Simulation summary

ωB97X-D3(BJ) gives the product complex of the gas-phase protolysis Sc(MeCp)3 + HI → Sc(MeCp)2I + MeCpH (singlet; MeCpH: 1-methylcyclopentadiene) a Sc–C distance (bond broken in the reaction) of 2.92 Å, a Mayer bond order of the Sc–C bond broken in the reaction of 0.31, a H–I distance (bond broken in the reaction) of 4.39 Å, a Mayer bond order of the H–I bond broken in the reaction of 0.00, a scandium–iodine distance for the bond that the reaction forms of 2.78 Å and a Mayer bond index of the Sc-I bond that the reaction creates of 0.90.